clean Cu(111), surface Cu atom (bonded to 9 Cu, and to N of the adsorbate; 0.2 Å above the adsorbate-free surface's top heavy atom) beside intact adsorbed pyridine, adsorbed at an areal density of 1.14/nm² by RPBE ΔSCF on r²SCAN+rVV10 geometries (remark: its lab check passed, but had no case like this) -> Cu 2p3/2 core-level binding energy (CLBE, Fermi-level reference, aligned to one measured peak) 932.54 eV, Cu 2p3/2 CLS relative to the substrate component -0.27 eV